GdFeO3 in Pnma by B3LYP -> top Γ-point phonon frequency ν_max with the long-range dipole-dipole (LO-TO) correction 632 cm⁻¹
monoclinic Ga2S3 by B3LYP -> top Γ-point phonon frequency ν_max with the long-range dipole-dipole (LO-TO) correction 421 cm⁻¹; vs observed: Ga2S3 (γ, F-43m): zone-centre LO phonon = 10.8 THz, or 360 cm⁻¹ (298 K, infrared reflectivity)
inverse spinel MgFe2O4 in Imma by HSE06+D3 (remark: D3 may have made this false) -> top Γ-point phonon frequency ν_max with the long-range dipole-dipole (LO-TO) correction 754 cm⁻¹
spinel HgCr2S4 by optB86b-vdW (remark: the same as without the splitting, since it is a metal in optB86b-vdW) -> top Γ-point phonon frequency ν_max with the long-range dipole-dipole (LO-TO) correction 371 cm⁻¹
1T-ZrS2 in P-3m1 by HSE06+D3 -> top Γ-point phonon frequency ν_max with the long-range dipole-dipole (LO-TO) correction 370 cm⁻¹
delafossite CuInO2 in R-3m by BLYP -> top Γ-point phonon frequency ν_max with the long-range dipole-dipole (LO-TO) correction 640 cm⁻¹
zincblende GaN by RPBE -> top Γ-point phonon frequency ν_max with the long-range dipole-dipole (LO-TO) correction 676 cm⁻¹, zone-center LO phonon frequency 676 cm⁻¹; vs observed: zone-centre LO phonon = 92.1 meV (zinc blende, single crystal, 300 K)
MnWO4 in P2/c by PBEsol+U, on the crystal relaxed again in that, with a U of 3.9 eV on Mn and 6.2 eV on W -> top Γ-point phonon frequency ν_max with the long-range dipole-dipole (LO-TO) correction 869 cm⁻¹